Relaxed structures from a DFT study of interstitial Ag at the 90° Shockley partial in Ge (Fd-3m)

They can include metastable forms and reference structures, such as a clean host or a free molecule. Learned potentials proposed many of the starting structures, and made any amorphous part.

The defect in the dipole's cell (AgGe576, charge -1, net moment 0.1 μB), relaxed in r2SCAN:
577
Lattice="19.6782 -19.7375 0.0104 21.9969 19.7375 -0.0297 0 0 16.0607" pbc="T T T"
Ge 20.509 -16.857 0.013
Ge 22.79 -16.018 0.013
Ge 15.735 -13.574 0.011
Ge 22.699 -13.56 0.01
Ge 18.052 -12.746 0.013
Ge 24.977 -12.692 0.008
Ge 11.022 -10.279 0.016
Ge 18.016 -10.282 0.01
Ge 24.95 -10.25 0.005
Ge 20.336 -9.465 0.009
Ge 20.359 -7.008 0.011
Ge 27.271 -6.99 -0.002
Ge 15.736 -6.155 0.003
Ge 22.677 -6.19 0.007
Ge 29.579 -6.188 0.018
Ge 8.615 -6.144 0.008
Ge 8.53 -3.667 -0.002
Ge 15.835 -3.687 0.006
Ge 22.766 -3.74 0.011
Ge 29.616 -3.741 0.031
Ge 3.833 -2.877 0.018
Ge 18.206 -2.88 0.007
Ge 25.081 -2.921 0.007
Ge 25.343 -0.491 -0.002
Ge 18.514 -0.428 0.016
Ge 1.135 0.414 0.028
Ge 20.846 0.413 -0.005
Ge 35.525 2.807 -0.004
Ge 7.674 2.917 -0.005
Ge 21.149 2.865 0.005
Ge 14.357 3.015 0.019
Ge 30.618 3.647 0.042
Ge 23.497 3.697 0.004
Ge 37.827 3.697 -0.009
Ge 16.661 3.759 0.007
Ge 30.667 6.148 0.014
Ge 16.723 6.195 0.008
Ge 23.612 6.159 0.002
Ge 19.029 6.999 0.001
Ge 25.953 6.972 0.002
Ge 33.021 6.959 -0.016
Ge 19.052 9.447 0.001
Ge 25.985 9.442 -0.002
Ge 12.162 9.458 -0.014
Ge 14.464 10.248 0.022
Ge 21.355 10.277 -0.007
Ge 28.318 10.26 0.008
Ge 21.32 12.734 -0.011
Ge 28.292 12.739 -0.006
Ge 16.731 13.491 -0.014
Ge 23.624 13.562 -0.013
Ge 23.529 16.022 -0.016
Ge 18.907 16.827 -0.018
Ge 31.931 -2.992 0.134
Ge 3.5 -0.414 0.079
Ge 7.95 0.45 0.071
Ge 14.44 12.679 0.053
Ge 13.919 0.638 0.276
Ge 32.5 -0.648 0.643
Ge 11.602 0.649 1.31
Ge 34.811 -0.63 1.723
Ge 11.041 3.002 1.844
Ge 12.199 -6.083 1.946
Ge 12.235 -3.578 1.878
Ge 28.736 -0.439 1.944
Ge 8.719 7.07 1.939
Ge 17.05 -16.858 2.018
Ge 19.344 -16.017 2.021
Ge 19.237 -13.561 2.017
Ge 26.128 -13.526 2
Ge 14.509 -12.795 2.017
Ge 21.539 -12.735 2.015
Ge 14.504 -10.299 2.009
Ge 21.502 -10.279 2.013
Ge 28.379 -10.246 1.984
Ge 16.841 -9.466 2.02
Ge 30.694 -9.492 2.002
Ge 9.842 -9.436 2.025
Ge 23.805 -9.444 2.015
Ge 30.687 -7.073 2.008
Ge 16.873 -6.987 2.024
Ge 23.828 -6.995 2.013
Ge 9.846 -6.927 2.012
Ge 19.216 -6.175 2.021
Ge 26.138 -6.176 2.006
Ge 5.038 -3.688 2.032
Ge 19.319 -3.708 2.03
Ge 26.22 -3.725 2.007
Ge 35.23 -3.022 2.001
Ge 21.663 -2.881 2.018
Ge 28.528 -2.906 2.036
Ge 7.359 -2.827 2.045
Ge 14.676 -2.819 1.992
Ge 21.91 -0.421 2.023
Ge 17.486 0.417 2.049
Ge 24.253 0.408 1.996
Ge 39.383 0.417 1.984
Ge 4.268 2.886 2.014
Ge 17.718 2.873 2.02
Ge 24.641 2.855 2.006
Ge 34.175 3.531 1.993
Ge 20.04 3.699 2.016
Ge 27.04 3.651 2.014
Ge 6.512 3.769 1.981
Ge 13.272 3.895 2
Ge 27.126 6.132 2.003
Ge 34.166 6.055 1.989
Ge 20.149 6.156 2.009
Ge 13.301 6.301 2.012
Ge 29.487 6.932 2.044
Ge 15.612 7.028 2.017
Ge 22.468 6.99 2.009
Ge 29.508 9.433 2.017
Ge 15.616 9.455 2.025
Ge 22.503 9.452 2.004
Ge 17.91 10.27 2.01
Ge 24.824 10.278 2.003
Ge 17.873 12.712 2.008
Ge 24.799 12.745 1.999
Ge 20.158 13.549 1.999
Ge 27.119 13.581 2.002
Ge 20.061 15.999 1.99
Ge 22.338 16.843 1.99
Ge 22.029 19.306 1.999
Ge 32.976 -6.282 2.095
Ge 32.962 -3.858 2.146
Ge 15.173 -0.388 2.086
Ge 4.674 0.435 2.087
Ge 31.712 2.765 2.108
Ge 7.087 -0.355 2.197
Ge 31.073 0.345 2.38
Ge 11.746 -0.357 3.612
Ge 35.781 0.355 3.82
Ge 11.133 -2.762 3.913
Ge 38.191 -0.442 3.931
Ge 9.888 3.856 3.865
Ge 9.875 6.279 3.923
Ge 20.517 -16.853 4.029
Ge 22.794 -16.01 4.031
Ge 15.731 -13.585 4.018
Ge 22.693 -13.56 4.023
Ge 18.051 -12.752 4.023
Ge 24.98 -12.728 4.018
Ge 11.006 -10.308 4.027
Ge 18.023 -10.285 4.022
Ge 24.94 -10.286 4.017
Ge 20.344 -9.463 4.021
Ge 27.233 -9.466 4
Ge 13.334 -9.435 4.01
Ge 20.375 -7.001 4.022
Ge 27.233 -7.039 4.011
Ge 13.349 -6.93 3.986
Ge 29.542 -6.303 4.01
Ge 22.694 -6.17 4.02
Ge 8.684 -6.054 4.03
Ge 15.709 -6.137 4.029
Ge 29.563 -3.896 4.017
Ge 36.34 -3.776 4.037
Ge 15.781 -3.657 4.04
Ge 22.795 -3.713 4.019
Ge 8.675 -3.534 4.025
Ge 3.806 -2.887 4.029
Ge 18.171 -2.871 4.039
Ge 25.117 -2.89 4.015
Ge 3.482 -0.423 4.035
Ge 25.33 -0.432 4.004
Ge 1.156 0.423 4.009
Ge 27.647 0.379 3.956
Ge 28.16 2.808 4.047
Ge 35.494 2.824 3.973
Ge 14.296 2.906 3.984
Ge 21.159 2.863 4.022
Ge 7.624 3.016 4.016
Ge 16.607 3.706 4.022
Ge 23.505 3.699 4.014
Ge 37.815 3.684 3.986
Ge 16.703 6.158 4.022
Ge 23.621 6.165 4.013
Ge 32.999 6.921 4.008
Ge 19.013 6.976 4.016
Ge 25.964 6.985 4.005
Ge 12.162 7.072 4.015
Ge 19.043 9.427 4.012
Ge 12.155 9.49 4.021
Ge 26.005 9.463 4.007
Ge 14.47 10.241 4.038
Ge 21.344 10.265 4.012
Ge 28.341 10.302 4.013
Ge 21.312 12.723 4.007
Ge 28.341 12.797 4.005
Ge 16.724 13.518 4.021
Ge 23.613 13.551 4.004
Ge 23.51 16.009 3.997
Ge 18.908 16.843 3.994
Ge 18.471 -0.419 4.11
Ge 14.036 0.446 4.066
Ge 20.831 0.411 4.058
Ge 30.607 3.568 4.149
Ge 30.645 6.076 4.077
Ge 14.453 12.663 4.068
Ge 31.796 -3.002 4.163
Ge 8.055 0.628 4.3
Ge 31.228 -0.651 4.705
Ge 10.363 0.641 5.344
Ge 28.917 -0.645 5.756
Ge 34.905 -0.453 5.936
Ge 39.36 0.407 5.939
Ge 10.924 2.983 5.872
Ge 17.023 -16.866 6.03
Ge 19.325 -16.029 6.034
Ge 19.227 -13.569 6.034
Ge 26.126 -13.51 6.04
Ge 14.556 -12.745 6.027
Ge 21.532 -12.744 6.033
Ge 14.528 -10.267 6.015
Ge 21.495 -10.287 6.032
Ge 28.387 -10.257 6.003
Ge 16.861 -9.45 6.027
Ge 23.798 -9.458 6.025
Ge 30.687 -9.459 6.036
Ge 9.838 -9.445 6.036
Ge 16.89 -6.981 6.025
Ge 23.817 -7.011 6.028
Ge 30.68 -7.038 6.042
Ge 9.844 -6.939 6.033
Ge 19.231 -6.171 6.029
Ge 26.123 -6.205 6.022
Ge 12.191 -6.093 6.01
Ge 26.182 -3.768 6.026
Ge 5.02 -3.709 6.026
Ge 19.338 -3.709 6.031
Ge 12.219 -3.591 5.988
Ge 28.487 -3.024 6.008
Ge 21.685 -2.878 6.031
Ge 35.173 -2.924 6.018
Ge 7.32 -2.823 6.018
Ge 21.972 -0.425 6.043
Ge 24.307 0.418 6.033
Ge 4.274 2.9 6.027
Ge 17.701 2.867 6.035
Ge 24.631 2.87 6.029
Ge 13.234 3.743 6
Ge 20.034 3.692 6.025
Ge 27.003 3.686 6.028
Ge 34.318 3.66 6.019
Ge 6.522 3.793 6.043
Ge 34.233 6.137 6.011
Ge 13.269 6.188 6.007
Ge 20.144 6.153 6.025
Ge 27.11 6.156 6.022
Ge 8.735 7.048 5.958
Ge 15.578 6.983 6.028
Ge 22.467 6.981 6.02
Ge 29.465 6.964 6.048
Ge 15.6 9.42 6.038
Ge 22.502 9.443 6.018
Ge 29.498 9.451 6.025
Ge 17.9 10.242 6.018
Ge 24.822 10.267 6.014
Ge 17.875 12.684 6.012
Ge 24.793 12.733 6.009
Ge 20.154 13.552 6.011
Ge 27.109 13.565 6.009
Ge 20.066 16.01 6.004
Ge 22.346 16.85 6.005
Ge 22.046 19.317 5.98
Ge 32.981 -6.268 6.079
Ge 32.953 -3.845 6.122
Ge 14.627 -2.818 6.071
Ge 6.808 -0.386 6.127
Ge 4.508 0.434 6.065
Ge 17.299 0.426 6.111
Ge 31.994 2.794 6.132
Ge 14.88 -0.349 6.211
Ge 32.624 0.377 6.404
Ge 10.227 -0.389 7.621
Ge 10.851 -2.802 7.918
Ge 27.942 0.345 7.858
Ge 36.045 0.376 7.917
Ge 9.889 3.842 7.913
Ge 20.51 -16.855 8.043
Ge 22.79 -16.018 8.043
Ge 15.739 -13.568 8.041
Ge 22.7 -13.56 8.04
Ge 18.056 -12.739 8.043
Ge 24.978 -12.693 8.038
Ge 11.011 -10.298 8.045
Ge 18.024 -10.272 8.041
Ge 24.951 -10.25 8.036
Ge 13.347 -9.455 8.025
Ge 20.345 -9.452 8.04
Ge 27.252 -9.432 8.011
Ge 13.377 -6.967 8.002
Ge 20.376 -6.989 8.042
Ge 27.272 -6.992 8.029
Ge 15.731 -6.16 8.035
Ge 22.7 -6.165 8.038
Ge 29.579 -6.191 8.048
Ge 8.613 -6.143 8.038
Ge 36.333 -3.802 7.998
Ge 8.529 -3.666 8.028
Ge 15.831 -3.691 8.036
Ge 22.806 -3.703 8.042
Ge 3.834 -2.876 8.048
Ge 18.204 -2.881 8.039
Ge 25.138 -2.878 8.034
Ge 18.516 -0.428 8.048
Ge 25.516 -0.433 7.974
Ge 38.35 -0.438 7.98
Ge 20.853 0.412 8.033
Ge 28.209 2.813 7.989
Ge 35.529 2.814 8.027
Ge 7.673 2.917 8.025
Ge 21.151 2.864 8.036
Ge 14.354 3.015 8.05
Ge 23.498 3.698 8.038
Ge 37.83 3.703 8.022
Ge 16.657 3.761 8.039
Ge 30.652 6.09 8.037
Ge 16.721 6.197 8.039
Ge 23.611 6.16 8.032
Ge 9.867 6.264 7.967
Ge 33.002 6.934 8.016
Ge 12.165 7.037 8.009
Ge 19.027 7 8.031
Ge 25.952 6.975 8.032
Ge 19.051 9.447 8.03
Ge 25.984 9.444 8.027
Ge 12.161 9.458 8.016
Ge 14.465 10.243 8.045
Ge 21.353 10.278 8.024
Ge 28.317 10.262 8.036
Ge 21.319 12.735 8.019
Ge 28.291 12.74 8.022
Ge 16.726 13.5 8.008
Ge 23.623 13.563 8.017
Ge 23.529 16.023 8.014
Ge 18.903 16.831 8.007
Ge 29.615 -3.746 8.057
Ge 3.503 -0.412 8.108
Ge 1.139 0.415 8.057
Ge 7.95 0.45 8.101
Ge 30.621 3.591 8.06
Ge 14.441 12.671 8.07
Ge 31.929 -2.992 8.166
Ge 13.907 0.639 8.308
Ge 32.493 -0.646 8.67
Ge 11.595 0.651 9.343
Ge 34.796 -0.643 9.741
Ge 12.233 -3.58 9.907
Ge 11.038 3.003 9.875
Ge 17.054 -16.857 10.046
Ge 19.24 -13.558 10.047
Ge 26.127 -13.526 10.031
Ge 14.512 -12.794 10.047
Ge 21.542 -12.732 10.045
Ge 14.506 -10.298 10.04
Ge 21.507 -10.274 10.043
Ge 28.379 -10.247 10.016
Ge 30.692 -9.493 10.033
Ge 23.81 -9.438 10.045
Ge 30.685 -7.075 10.041
Ge 23.838 -6.987 10.045
Ge 9.845 -6.928 10.04
Ge 26.149 -6.166 10.038
Ge 12.198 -6.084 9.975
Ge 26.245 -3.712 10.043
Ge 35.234 -3.03 10.026
Ge 21.68 -2.875 10.048
Ge 14.674 -2.819 10.021
Ge 21.972 -0.42 10.033
Ge 28.814 -0.444 9.994
Ge 24.351 0.403 9.994
Ge 39.388 0.419 10.005
Ge 4.268 2.886 10.045
Ge 17.717 2.876 10.05
Ge 24.66 2.857 10.031
Ge 34.178 3.534 10.023
Ge 27.053 3.649 10.021
Ge 20.04 3.7 10.046
Ge 6.512 3.769 10.011
Ge 13.269 3.896 10.03
Ge 27.131 6.13 10.027
Ge 34.168 6.054 10.02
Ge 20.148 6.157 10.039
Ge 13.299 6.302 10.043
Ge 15.609 7.031 10.046
Ge 22.468 6.989 10.039
Ge 8.718 7.069 9.97
Ge 29.508 9.429 10.04
Ge 22.503 9.452 10.035
Ge 17.908 10.272 10.036
Ge 24.823 10.278 10.032
Ge 17.872 12.713 10.029
Ge 24.798 12.746 10.029
Ge 20.157 13.551 10.027
Ge 27.118 13.581 10.031
Ge 20.059 16.001 10.015
Ge 22.336 16.844 10.018
Ge 22.031 19.306 10.024
Ge 19.346 -16.015 10.051
Ge 16.844 -9.463 10.051
Ge 9.84 -9.437 10.053
Ge 16.878 -6.983 10.054
Ge 32.982 -6.307 10.114
Ge 19.223 -6.17 10.052
Ge 5.036 -3.688 10.062
Ge 19.329 -3.702 10.057
Ge 28.558 -2.905 10.076
Ge 7.357 -2.826 10.074
Ge 15.168 -0.387 10.113
Ge 4.674 0.435 10.117
Ge 17.481 0.42 10.074
Ge 31.721 2.766 10.122
Ge 29.493 6.926 10.062
Ge 15.614 9.457 10.054
Ge 32.98 -3.894 10.152
Ge 7.087 -0.355 10.227
Ge 31.121 0.359 10.392
Ge 11.74 -0.357 11.642
Ge 35.79 0.346 11.831
Ge 11.131 -2.765 11.943
Ge 9.887 3.857 11.896
Ge 15.734 -13.588 12.047
Ge 24.981 -12.726 12.049
Ge 24.943 -10.282 12.048
Ge 27.235 -9.459 12.032
Ge 13.336 -9.432 12.04
Ge 27.239 -7.031 12.046
Ge 13.351 -6.928 12.016
Ge 29.549 -6.293 12.046
Ge 25.132 -2.884 12.048
Ge 25.371 -0.429 12.044
Ge 38.198 -0.441 11.951
Ge 1.155 0.423 12.037
Ge 27.692 0.389 11.988
Ge 35.495 2.82 12.001
Ge 14.293 2.906 12.013
Ge 21.165 2.863 12.048
Ge 7.623 3.016 12.047
Ge 23.515 3.691 12.042
Ge 37.818 3.68 12.015
Ge 23.626 6.159 12.041
Ge 9.873 6.279 11.954
Ge 33.003 6.926 12.036
Ge 19.011 6.978 12.045
Ge 25.97 6.979 12.034
Ge 12.161 7.072 12.047
Ge 19.041 9.429 12.04
Ge 26.005 9.458 12.033
Ge 21.343 10.266 12.042
Ge 28.342 10.298 12.04
Ge 21.31 12.723 12.036
Ge 28.34 12.793 12.032
Ge 16.727 13.507 12.046
Ge 23.612 13.551 12.034
Ge 23.507 16.008 12.026
Ge 18.912 16.842 12.022
Ge 20.517 -16.852 12.059
Ge 22.795 -16.01 12.061
Ge 22.695 -13.559 12.054
Ge 18.053 -12.752 12.052
Ge 11.007 -10.304 12.055
Ge 18.026 -10.285 12.052
Ge 20.348 -9.461 12.051
Ge 20.38 -6.999 12.052
Ge 22.701 -6.167 12.052
Ge 8.684 -6.056 12.059
Ge 15.712 -6.134 12.058
Ge 29.596 -3.885 12.06
Ge 36.351 -3.792 12.056
Ge 15.784 -3.653 12.066
Ge 22.807 -3.709 12.051
Ge 8.673 -3.535 12.053
Ge 3.803 -2.887 12.059
Ge 18.177 -2.869 12.064
Ge 3.48 -0.423 12.065
Ge 18.487 -0.416 12.119
Ge 14.032 0.445 12.094
Ge 20.857 0.409 12.067
Ge 28.165 2.819 12.067
Ge 16.605 3.708 12.052
Ge 30.649 6.086 12.1
Ge 16.701 6.161 12.052
Ge 12.155 9.49 12.053
Ge 14.47 10.239 12.07
Ge 14.454 12.659 12.099
Ge 31.854 -3.035 12.167
Ge 30.606 3.582 12.154
Ge 8.053 0.628 12.332
Ge 31.31 -0.69 12.644
Ge 10.361 0.64 13.377
Ge 28.994 -0.604 13.785
Ge 10.923 2.982 13.903
Ge 14.531 -10.264 14.044
Ge 28.387 -10.256 14.033
Ge 12.194 -6.091 14.04
Ge 12.222 -3.589 14.016
Ge 28.517 -2.985 14.046
Ge 7.32 -2.824 14.049
Ge 34.99 -0.506 13.957
Ge 39.357 0.404 13.967
Ge 13.234 3.742 14.031
Ge 34.329 3.669 14.049
Ge 34.239 6.149 14.038
Ge 13.269 6.187 14.038
Ge 8.734 7.05 13.989
Ge 22.47 6.979 14.049
Ge 22.502 9.441 14.046
Ge 17.901 10.24 14.049
Ge 24.824 10.263 14.044
Ge 17.875 12.681 14.043
Ge 24.793 12.73 14.038
Ge 20.153 13.551 14.042
Ge 27.11 13.561 14.039
Ge 20.065 16.008 14.035
Ge 22.345 16.849 14.036
Ge 22.045 19.316 14.009
Ge 17.023 -16.869 14.06
Ge 19.325 -16.031 14.065
Ge 19.228 -13.57 14.064
Ge 26.126 -13.51 14.071
Ge 14.562 -12.742 14.056
Ge 21.533 -12.742 14.063
Ge 21.497 -10.285 14.063
Ge 23.801 -9.453 14.055
Ge 30.687 -9.458 14.068
Ge 9.841 -9.441 14.066
Ge 16.863 -9.45 14.056
Ge 16.89 -6.98 14.054
Ge 23.824 -7.004 14.061
Ge 30.683 -7.037 14.075
Ge 9.846 -6.937 14.063
Ge 32.987 -6.275 14.116
Ge 19.23 -6.173 14.057
Ge 26.132 -6.185 14.054
Ge 5.019 -3.711 14.056
Ge 19.335 -3.711 14.057
Ge 26.201 -3.742 14.064
Ge 35.201 -2.964 14.052
Ge 21.68 -2.883 14.057
Ge 14.632 -2.816 14.101
Ge 21.962 -0.429 14.064
Ge 4.505 0.432 14.096
Ge 17.314 0.424 14.131
Ge 24.287 0.407 14.057
Ge 31.993 2.813 14.131
Ge 4.273 2.899 14.058
Ge 17.704 2.868 14.061
Ge 24.635 2.86 14.062
Ge 20.036 3.692 14.052
Ge 27.008 3.685 14.055
Ge 6.522 3.793 14.074
Ge 20.145 6.153 14.052
Ge 27.116 6.155 14.054
Ge 15.577 6.985 14.061
Ge 29.468 6.973 14.073
Ge 15.598 9.424 14.074
Ge 29.5 9.457 14.055
Ge 32.969 -3.855 14.157
Ge 6.806 -0.386 14.158
Ge 14.889 -0.348 14.234
Ge 32.722 0.373 14.346
Ag 30.354 0.863 15.525
Ge 10.228 -0.39 15.653
Ge 10.853 -2.802 15.949
Ge 27.726 0.332 15.889
Ge 9.89 3.842 15.944
Ge 27.252 -9.43 16.041
Ge 13.384 -6.958 16.033
Ge 36.34 -3.815 16.045
Ge 38.359 -0.442 16.016
Ge 36.058 0.373 15.952
Ge 28.18 2.815 16.039
Ge 9.867 6.264 15.997
Ge 12.166 7.037 16.04
Ge 13.355 -9.443 16.054
